Simulation summary

[transition-state theory on r2SCAN+rVV10] amorphous SiCN:H dielectric whose H atomic fraction is 21% (represented by Si₄₆N₃₂C₂₆H₂₈), one NH3 molecule, bottleneck of one simulation box, ring composition Si7C5N2, nearest atom of the unperturbed glass 1.05 Å from the center, minimum guest–host separation r(H···H) = 1.61 Å (remark: not checked against measurements; the glass is a bond-switching model; for the intact gas, which may also react with the glass; one of the path's saddles is unconfirmed, so the barrier may be too low; a lower path may be missing; uncertain by an order of magnitude or more; a real film may be far more permeable): log10 of the permeability in mol/(m s Pa) (that cell's, dilute gas, 200 °C) = -44.1, log10 of the permeability in mol/(m s Pa) (that cell's, dilute gas, 400 °C) = -35.7
[transition-state theory on r2SCAN+rVV10] organosilicate glass (SiCOH) with CH2 as a quarter of its bridges (modelled as Si32C16O48H32), one Ar atom (remark: not checked against measurements; the glass is a bond-switching model; may hold only below about 10^5 Pa; uncertain by an order of magnitude or more; a real film may be far more permeable): log10 of the permeability in mol/(m s Pa) (dilute gas, 25 °C, median over 5 cells) = -24.5